At the DFT (PBEsol) level, ZrPtGe (space group F-43m) shows a ΔH_f of -1.03 eV/atom.
According to DFT-LDA, half-Heusler ZrCoAs has a ΔH_f of -0.97 eV/atom.
Measurements on TiSi2 (orthorhombic, Fddd) find a formation enthalpy of -42.9 kcal/mol. According to r2SCAN meta-GGA, TiSi2 (space group I4/mcm, tetragonal) (remark: doubtful: it includes the strain energy of another functional's geometry) has a ΔH_f of 0.06 eV/atom.
According to DFT-LDA, Ga2AlP2N (space group I-4m2, tetragonal) has a ΔH_f of -0.38 eV/atom.